Ti3Si4C7 (space group R3m), -2% biaxial strain in the (10-10) plane by r²SCAN+D3(BJ) => E(ε) − E(0) 12.98 meV atom⁻¹, average in-plane normal stress (+ tensile, − compressive) -9.353 GPa
GeSi2 (space group Imma), -2% biaxial strain in the (001) plane by PET-OMAD-S (machine-learned potential) => E(ε) − E(0) 7.090 meV atom⁻¹, average in-plane normal stress (+ tensile, − compressive) -2.805 GPa
monoclinic Ca2 O10 Si1 Sn1 Ti2 (space group C2), +2.25% (010) biaxial strain by PBEsol => E(ε) − E(0) 6.864 meV atom⁻¹, average in-plane normal stress (+ tensile, − compressive) 3.826 GPa
chalcopyrite AgAlS2, (001)-plane biaxial strain: +2.4%, cell clamped out of plane by PBEsol => E(ε) − E(0) 11.01 meV atom⁻¹, average in-plane normal stress (+ tensile, − compressive) 3.439 GPa
wurtzite GaN (space group P6_3mc), strained +4.5% in shear between [0001] and [1-100] by PET-OMAD-S (machine-learned potential) => E(ε) − E(0) 6.297 meV atom⁻¹, shear stress σs 3.889 GPa
trigonal Ge8 Pb1 Sn3 (space group P3m1), -2.25% (11-20) biaxial strain by MACE-MPA-0 (machine-learned potential) => E(ε) − E(0) 8.999 meV atom⁻¹, average in-plane normal stress (+ tensile, − compressive) -2.377 GPa
rhombohedral Cd3 S1 Te3 Zn1 (space group R3m), -1.5% (11-20) biaxial strain by Stillinger-Weber (force field) => E(ε) − E(0) 3.821 meV atom⁻¹, average in-plane normal stress (+ tensile, − compressive) -1.385 GPa
TaPtAl (space group F-43m), -2.4% uniaxial strain along [110] by r2SCAN => E(ε) − E(0) 7.839 meV atom⁻¹, σ (uniaxial, tension positive) -5.596 GPa
rhombohedral As1 Ga2 In3 Sb4 (space group R3m), -0.75% [0001] uniaxial strain by PBEsol => E(ε) − E(0) 0.435 meV atom⁻¹, σ (uniaxial, tension positive) -0.598 GPa
perovskite LaYO3, +2.4% (001) biaxial strain by PBEsol => E(ε) − E(0) 11.67 meV atom⁻¹, average in-plane normal stress (+ tensile, − compressive) 5.072 GPa
NaYO2 (space group P63/mmc), -1% uniaxial strain along [11-20] by BLYP => E(ε) − E(0) 0.925 meV atom⁻¹, σ (uniaxial, tension positive) -1.999 GPa
orthorhombic C1 Ge4 Si1 Sn2 (space group Fmm2), +0.8% [001] uniaxial strain by GFN1-xTB (tight binding) => E(ε) − E(0) 0.281 meV atom⁻¹, σ (uniaxial, tension positive) 0.498 GPa
Ba3As2P4N8O6 (space group P-1), +1.2% uniaxial strain along [001] by r²SCAN+SOC => E(ε) − E(0) 0.976 meV atom⁻¹, σ (uniaxial, tension positive) 1.906 GPa
hexagonal GeSb4Te7, +1.6% [1-100] uniaxial strain by LDA => E(ε) − E(0) 1.442 meV atom⁻¹, σ (uniaxial, tension positive) 0.983 GPa
tetragonal As4 Mg1 Sn2 Zn1 (space group I-4), +1% (100) biaxial strain by r2SCAN => E(ε) − E(0) 1.298 meV atom⁻¹, average in-plane normal stress (+ tensile, − compressive) 0.775 GPa
trigonal Ba2 H6 Zn1 (space group P-3m1), -1.2% (0001) biaxial strain by PET-MAD-S 1.6+D3(BJ) (machine-learned potential) => E(ε) − E(0) 1.388 meV atom⁻¹, average in-plane normal stress (+ tensile, − compressive) -1.448 GPa
monoclinic Ba1 Sn2 Te4 Tl2 (space group C2/m), -3% [010] uniaxial strain by r2SCAN => E(ε) − E(0) 4.417 meV atom⁻¹, σ (uniaxial, tension positive) -1.295 GPa
rhombohedral Co1 H6 La1 (space group R-3m), -1% (0001) biaxial strain by r2SCAN => E(ε) − E(0) 0.949 meV atom⁻¹, average in-plane normal stress (+ tensile, − compressive) -1.838 GPa
B20 MnSi (space group P2_13), +2.25% (001) biaxial strain by PET-OMat-S (machine-learned potential) => E(ε) − E(0) 12.32 meV atom⁻¹, average in-plane normal stress (+ tensile, − compressive) 7.296 GPa
tetragonal Fe1 Mn3 Ni2 (space group P4/mmm), -1.5% (110) biaxial strain by SevenNet-l3i5 (machine-learned potential) (remark: doubtful: it relaxed to a cell whose proportions differ from the given one's by over 8%) => E(ε) − E(0) 7.094 meV atom⁻¹, average in-plane normal stress (+ tensile, − compressive) -6.657 GPa
tetragonal Cd3 Cl4 Hg1 Tl4 (space group I-42m), (001)-plane biaxial strain: +2.4%, cell clamped out of plane by PBEsol => E(ε) − E(0) 5.862 meV atom⁻¹, average in-plane normal stress (+ tensile, − compressive) 1.320 GPa
orthorhombic In1 Sc1 Se3 Zn1 (space group Cmcm), (010)-plane biaxial strain: +2%, cell clamped out of plane by PET-OMAD-S (machine-learned potential) => E(ε) − E(0) 5.342 meV atom⁻¹, average in-plane normal stress (+ tensile, − compressive) 1.777 GPa
FeB-type TiSi (space group Pnma), +1.6% biaxial strain in the (100) plane, other dimensions held by PET-MAD-S 1.6 (machine-learned potential) => E(ε) − E(0) 8.027 meV atom⁻¹, average in-plane normal stress (+ tensile, − compressive) 5.258 GPa
rhombohedral Cs3 Cu1 Rb2 Sb2 (space group R-3m), strained +3% in shear between [0001] and [11-20] by PET-OMAD-S (machine-learned potential) => E(ε) − E(0) 0.790 meV atom⁻¹, shear stress σs 0.216 GPa